## CuIn6Ni2Pd (#6)
SevenNet-0 (machine-learned potential) results
remark: without LO-TO splitting
highest Γ-point phonon frequency: 187 1/cm

## BrLiO2 (#138), -2.4% biaxial strain parallel to (001)
DD-RSH-CAM results
theoretical VBM–CBM gap: 4.89 eV

## tungsten(VI) oxide (#113)
HSE06 results
theoretical minimum direct energy gap: 2.451 eV
experiment: WO3 (P21/c): smallest direct gap 3.5 eV (direct optical gap, photoelectrochemical)

## NbS2Se2W (#6)
r2SCAN+D3(BJ) results
cell volume per atom: 20.0 Å³ per atom

## AsCaNSr2 (#74)
HSEsol results
reciprocal of the direction-averaged inverse hole effective mass: 0.274 m_e

## BaN2Zr (#166), +0.8% biaxial strain parallel to (10-10)
r²SCAN results
relative change in the (10-10) interplanar spacing: -0.426 %

## Fe2In3 (P-3m1), +2% biaxial strain in the (0001) plane
r²SCAN results
magnetic moment: 1.00 μB/atom

## Hf2S5Se3Ta2 (#156), under 6 GPa
HSE06+D3(BJ) results
theoretical VBM–CBM gap: 0.00 eV

## Cd2OSe (#122), under 8 GPa
revM06 results
theoretical VBM–CBM gap: 2.48 eV

## Co6Ge6V (#191), at the lattice parameters of HfCo6Ge6
r2SCAN+rVV10 results
magnetic moment: 0.65 μB/atom

## europium hydride chloride (#129), +1% [110] uniaxial strain, lateral dimensions fixed
PBEsol+U results
magnetic moment: 2.33 μB/atom

## krypton (#225)
HSE06+D3 results
theoretical minimum direct energy gap: 8.650 eV
Voigt–Reuss–Hill shear modulus: 0.99 GPa
E_Hill: 2.53 GPa
stiffness matrix element C11: 2.62 GPa
stiffness matrix element C12: 1.49 GPa
stiffness matrix element C44: 1.46 GPa
experiment: Kr (solid, Fm-3m): band gap 11.6 eV (single crystal)

## AsK2Li (#63)
r²SCAN results
remark: without LO-TO splitting
highest Γ-point phonon frequency: 496 1/cm

## ordered Cd0.4Hg0.6S (#160), under uniaxial strain of +2.4% in the [1-100] direction
HSE06 results
cell length a: 4.247 Å
length of lattice vector c: 50.91 Å
ρ: 6.295 g cm⁻³
mean nearest-neighbour (NN) spacing: 2.564 Å
minimum first-shell coordination distance d_min of Hg: 2.570 Å
longest Hg bond length in the first coordination shell: 2.574 Å

## Au5MgSn (#123)
HSEsol results
remark: without LO-TO splitting
highest Γ-point phonon frequency: 229 1/cm

## AlNi5Se2 (#139), +1.5% biaxial strain parallel to (001)
r2SCAN+D3(BJ) results
relative change in the (001) interplanar spacing: -1.665 %

## AgCu2 (Cmcm), +3% shear strain between [100] and [010]
r²SCAN results
mean nearest-neighbour (NN) spacing: 2.504 Å
minimum first-shell coordination distance d_min of Cu: 2.461 Å
longest Cu bond length in the first coordination shell: 3.126 Å

## CoS4Ti2 (#12)
r²SCAN results
minimum first-shell coordination distance d_min of Ti: 2.403 Å
longest Ti bond length in the first coordination shell: 2.480 Å

## stibnite antimony sulfide (#62), under uniaxial strain of -0.75% in the [001] direction
HSE06+D3(BJ) results
theoretical VBM–CBM gap: 1.81 eV
experiment: unstrained Sb2S3 (Pnma): band gap 1.7 eV (0 K)

## LuO2Rb (#166), at the lattice parameters of RbScO2
PBEsol0 results
theoretical VBM–CBM gap: 5.58 eV

## C6H13ClN2 (#36), under 2 GPa
r2SCAN+D4 results
theoretical minimum direct energy gap: 5.224 eV

## carbon disulphide (#136), +1.5% biaxial strain parallel to (001)
LDA results
cell volume per atom: 23.0 Å³ per atom

## Cu2O4SnZn (#1)
BLYP results
remark: doubtful: it includes the strain energy of another functional's geometry
formation energy per atom: -1.08 eV per atom

## Hf2Si2V (#127)
LDA results
theoretical VBM–CBM gap: 0.00 eV

## Ag2CdSe3SnTe (#38)
r²SCAN results
cell volume per atom: 29.6 Å³ per atom

## AsGa2P3Sb2 (#156)
PET-OMAD-S (machine-learned potential) results
formation energy per atom: 0.01 eV per atom

## Ni2O6TaY (#146)
HSE06 results
theoretical minimum direct energy gap: 4.820 eV
Voigt–Reuss–Hill shear modulus: 74.12 GPa
E_Hill: 193.9 GPa
stiffness matrix element C11: 279.5 GPa
stiffness matrix element C12: 138.1 GPa
stiffness matrix element C13: 113.4 GPa

## Mo2SSe3 (P21/m)
r2SCAN+D3(BJ) results
cell volume per atom: 19.9 Å³ per atom

## CrMgO3 (#63)
SevenNet-0 (machine-learned potential) results
remark: without LO-TO splitting
highest Γ-point phonon frequency: 739 1/cm

## AgLaSe3Sr (#12), -0.75% biaxial strain parallel to (010)
HSE06 results
longest Ag bond length in the first coordination shell: 2.775 Å
relative change in the (010) interplanar spacing: 0.503 %

## Fe2Ta3Zr2 (#12), -1.2% biaxial strain parallel to (001)
vdW-DF2 results
DOS near EF (about ±0.2 eV): 0.845 states/eV per atom

## Al3CoCu8Ti4 (#123)
PET-OMat-S (machine-learned potential) results
cell volume per atom: 13.6 Å³ per atom